1. a-SiO2 surface with OH coverage of 4.1 nm⁻², etch step (*O)2SiF2 + Cl2(g) → (*O)SiClF2 + *OCl (Cl2 breaking the Si-O back bond; once the site has reacted with 1 HF), at the Si that starts bonded to F at 1.57, F at 1.58, O at 1.60 and O at 1.61 Å, whose 1.60 Å bond breaks, 1.45 nm² cell: transition-state theory on RPBE//r2SCAN+rVV10 (remark: r2SCAN+rVV10 missed its lab check on barriers; a higher saddle may lie on the way; a lower path may exist; a spin crossing wasn't calculated; one patch of a glass that a learned potential made; one site of one small amorphous model; the surface is metastable, as it has a lower form) log10 of the rate of crossing the barrier in s⁻¹ (from the gas at 1 Torr, per free site, 25 °C) -58.9, log10 of the rate of crossing the barrier in s⁻¹ (from the gas at 1 Torr, per free site, 250 °C) -32.7, log10 of the rate of crossing the barrier in s⁻¹ (from the gas at 1 Torr, per free site, 600 °C) -18.5